First-principles data

Mg₂LaBiO₆ in R3, R3 order with 25% unlike pairs / GGA-PBEsol / volume 12.6 Å³ per atom
CaLiGa₃ in I-4m2, -3% uniaxial strain along [100] / HSE / density of states within about 0.2 eV of the Fermi level 0.304 states/eV per atom / energy relative to the unstrained cell 2.225 meV/atom / uniaxial stress, positive in tension -1.097 GPa
Os4Ni5 in I4/mmm / r²SCAN / volume 12.2 Å³ per atom
Fe₄Pt₅Ni in P4/mmm, at 1.5 GPa / LAK / density of states within about 0.2 eV of the Fermi level 0.697 states/eV per atom / spin polarisation near the Fermi level -64.67 % / largest spin moment on one atom 3.328 μB
Ce₂O₂Cl₅ in Cmmm, -0.75% biaxial strain in the (010) plane / r2SCAN+D3(BJ)-ATM (remark: doubtful) / density of states within about 0.2 eV of the Fermi level 0.703 states/eV per atom
InGa₇Se₅S₃ in P3m1, at 3 GPa / HSE06+D3 / calculated band gap 1.68 eV
MgZnSnAl₂ in I4mm / r²SCAN / energy of formation 0.06 eV per atom
Hf₄B₃C in Pm-3m / PET-OMAD-S (machine-learned potential) / lowest optical phonon at the zone centre (negative if imaginary) 126.1 cm⁻¹
C₅FeO₅ in C2/c, +1.2% biaxial strain in the (100) plane / HSE06+D3 / calculated band gap 4.91 eV
Fe6GaCd in P4/mmm / HSE (remark: doubtful: it relaxed to a cell whose proportions differ from the given one's by over 8%) / calculated band gap 0.00 eV
WTiTe4 in Cm / SevenNet-0 (machine-learned potential) (remark: doubtful: it includes the strain energy of another functional's geometry) / energy of formation -0.44 eV per atom
Ag₇Cu in R-3m / r²SCAN / volume 16.6 Å³ per atom
anti-ReO3 Cu₃N, +3.6% shear strain between [001] and [110] / PBEsol+U / energy relative to the unstrained cell 0.949 meV/atom / shear stress 0.612 GPa
MoFeCoGe in F-43m / r2SCAN+rVV10 / density of states within about 0.2 eV of the Fermi level 0.606 states/eV per atom / mean Fermi velocity 2.944 10⁵ m/s / spin polarisation near the Fermi level 88.17 % / largest spin moment on one atom 1.401 μB
Ba2CuAuAs2 in C2/m / GGA-PBEsol / calculated band gap 0.00 eV
Ba2NiAg3Si2 in P3m1 / MACE-MPA-0 (machine-learned potential) / elastic constant C44 14.73 GPa / Poisson's ratio (Hill average) 0.323 / longitudinal speed of sound in a polycrystal 3.549 km/s / transverse speed of sound in a polycrystal 1.813 km/s / elastic Debye temperature 208.2 K